Computed values

O_i near the a-Al2O3/a-In3GaZn2O8 interface, a-Al2O3, 2.2 Å from interface 1, neighbours 1 Al + 1 In + 1 O at q = +2, 2 Al + 1 In at q = -2 by HISS (remark: one site in one model; not converged with the cell's size; the same calculation in HSE06 missed its lab check) -> transition level above valence band of amorphous In3GaZn2O8 (0/-1) 2.35 eV
initially bare NbN(100) after substitution of 7.7 N per nm², each by 3 F, 0.78 nm² surface cell by r2SCAN+rVV10 (remark: a rebuilt layer, which a real surface needn't reach; r2SCAN+rVV10's magnetism here may be an artefact; the slab may be too thin) -> number of broken back bonds in the cell 10
cubic Y2O3 [Ia-3], Ge on Y's site next to N on O's site, charge +1, C1 symmetry, local vibrational mode: the 3rd highest of 4 by PBEsol at r2SCAN's lattice (remark: its lab check passed, but had no case like this; may lie within the host's longitudinal optical band) -> harmonic wavenumber 610 cm-1
ordered In0.5Ga0.5As, struck Ga lattice atom, zinc blende with CuAu-type order, bonded to 4 As, 144-atom cell at 0 K, knock-on along [0.79 -1 -0.08], 30° off the nearest bond, miss distance 0.6 Å at the Ga atom 4.1 Å ahead, one trajectory, 13.1 eV recoil by r2SCAN molecular dynamics -> distance of the struck atom from its site (at 653.31 fs) 4.32 Å, distance of the struck atom from its site (at 975.81 fs) 4.18 Å
a-SiO2 on a-InGaZnO4, In atom (bonded to 4 O at 2.08 to 2.14 Å and 1 Cl at 2.57 Å; bonded to the added Cl; 0.6 Å into the amorphous InGaZnO4 from the interface) at an O vacancy with added Cl (charge +1; 1.5 Å into the amorphous InGaZnO4 from the interface) in a stack by HSE06 ΔSCF (remark: atoms' shifts narrowly missed their lab check; one small model of the interface) -> core-level In 3d binding-energy shift (relative to the mean line inside the amorphous InGaZnO4 without the defect) 1.82 eV
amorphous InGaZnO4 with 6.9 OH per nm², band of the bend of OH bonded to two Zn (mixed with the bend of OH bonded to Ga and In; the lower in wavenumber of 2 such; one mode per cell) at the reacting site after the step O-H* + O-WF5* → (O)2WF4* + HF (earlier: WF6 binds at O-H and loses F as HF), 1.2 nm² cell by PBEsol (remark: not checked against measurements; one small patch, and a learned potential made the glass; the product may have lower forms; rough, from few k-points) -> infrared intensity (per cell, summed over both in-plane directions) 13 km/mol
wurtzite AlN [P63mc], C on N's site next to Hf on Al's site, charge +1, spin 1/2, about C3v symmetry, nucleus: Al with 4 N at 1.89 to 1.90 Å, 2.87 Å from the atom with the most spin by PBEsol on HSE06 geometries (remark: the isotropic part lacks core polarization) -> isotropic ²⁷Al hyperfine coupling a 12.0 MHz, axial ²⁷Al hyperfine coupling b (A∥ = a + 2b) 0.47 MHz
cleavage of the Ge–Si bond by HF in water for the GeH2(SiH3)-SiH3 cluster model of SiGe, 6 additional explicit water molecules, 1 M etchant, direct pathway without adduct formation by ωB97M-V/SMD//B3LYP-D4 (remark: this method missed its lab check; ωB97M-V's barriers for Ge and SiGe are far above those from measured etch rates) -> gas-phase electronic part of the Gibbs energy barrier at 25 °C 141.8 kJ/mol, continuum solvation part of the Gibbs energy barrier at 25 °C -17.2 kJ/mol, zero-point part of the Gibbs energy barrier at 25 °C -4.8 kJ/mol, thermal enthalpy part of the Gibbs energy barrier at 25 °C 3.1 kJ/mol, entropic (-TΔS) part of the Gibbs energy barrier at 25 °C 46.6 kJ/mol
the reaction Cu(CH3C(O)CHC(CH2)O)(P(CH3)3)* → Cu(P(CH3)3)* + CH3C(O)CHC(CH2)O* on Al/Cu-terminated θ-CuAl2(101) by optB88-vdW//rev-vdW-DF2 (remark: this method puts whole depositions too far uphill) -> reaction energy (each species adsorbed separately) -0.74 eV
β-Si3N4(0001) with 6.0 NH2 and 6.0 NH per nm², band of the free N-H stretch of hydrogen-bonded NH2 bonded to Hf and Si (one mode per cell) at the reacting site before the step N-HfCl(NH2)2* + NH3 → N-Hf(NH2)3* + HCl (earlier: HfCl4 binds at N-H and loses Cl as HCl, then NH3 replaces the grafted group's Cl with NH2, releasing HCl (twice)), 1.5 nm² cell by rev-vdW-DF2 (remark: not checked against measurements) -> infrared intensity (per cell, field normal to the surface) 6.0 km/mol
O vacancy close to an interface in the HfO2:La/SiO2/Si(001) stack, 1.0 Å into the amorphous HfO2 from interface 2, the first interface of SiO2 with HfO2, total charge 0, reaction: the O vacancy + H2 → 2 H on its cations by r2SCAN + harmonic transition-state theory (remark: one path at one site in one model; only H's modes are counted; no tunnelling; not checked against measurements) -> kinetic isotope effect on the forward rate, hydrogen over deuterium (at 125 °C) 3.5, kinetic isotope effect on the forward rate, hydrogen over deuterium (at 400 °C) 2.5, kinetic isotope effect on the reverse rate, hydrogen over deuterium (at 125 °C) 2.5, kinetic isotope effect on the reverse rate, hydrogen over deuterium (at 400 °C) 1.8
pristine Cu(111), O atom (bonded to C; one of 6 alike) of intact adsorbed dicobalt hexacarbonyl tert-butylacetylene, coverage 0.67 × 10¹⁴ cm⁻² by RPBE ΔSCF on r2SCAN+rVV10 geometries (remark: not checked against measurements; partly dissociated, with a bond stretched by over 18%) -> core-level O 1s binding-energy shift (relative to O bonded to C in gaseous CCTBA, after adding the adsorbate-free surface's work function) -3.12 eV
amorphous In-Ga-Zn oxide (In:Ga:Zn = 1:3:2), O atom (bonded to 1 In, 1 Ga and 1 Zn; 3.07 Å from the defect) at an O vacancy holding one H (charge +1; as H on metal; the missing O was bonded to 2 In and 1 Ga; nearest metals In at 1.9 Å, In at 2.1 Å, Ga at 2.8 Å, Zn at 3.3 Å and Ga at 3.4 Å) by r2SCAN (remark: not checked against measurements; a learned potential made the glass; without the cell's charged background, about 0.2 eV higher per unit of positive charge; with the core hole its sign may differ) -> initial-state O 1s binding-energy shift (relative to its element's mean in the defect-free film) -0.12 eV, initial-state O 1s binding-energy shift (relative to the same atom without the defect) 0.34 eV
N substituting for O near the a-HfO2/a-InGaZn4O7 interface, at a depth of 0.8 Å in amorphous InGaZn4O7 from interface 2, with 1 Hf, 1 In and 2 Zn nearest neighbors by HSE06 (remark: one site in one model; this method missed its lab check) -> isotropic N-14 hyperfine coupling of the atom with the most spin (charge state 0) 22.6 MHz
gas-phase oxidative addition Rh(hfac)(CO)2 + N2H4 → Rh(hfac)(NH2)2(CO)2, hfac: hexafluoroacetylacetonate by ωB97X-D3(BJ) (remark: a species has a lower, rearranged form) -> N-N distance (broken bond, in the product) 2.90 Å, N-N Mayer bond order (broken bond, in the product) 0.00, Rh-N distance (shorter new bond in the product) 1.99 Å, Rh-N Mayer bond order (shorter new bond in the product) 1.04, Rh-N distance (longer new bond in the product) 2.01 Å, Rh-N Mayer bond order (longer new bond in the product) 1.07
reaction MoCp2Cl2* → MoCpCl2* + (Cp)* on Mo(110) precovered with 3.4 C2H5 per nm², surface cell area 1.75 nm² by optB88-vdW//rev-vdW-DF2 (remark: the same calculation in rev-vdW-DF2 missed its lab check on clean surfaces' barriers; the clean surface's value is doubtful; the clean surface was searched harder than the layer; only an estimate, as no saddle converged) -> energy of the transition state less that on the clean surface, both relative to the gas 1.42 eV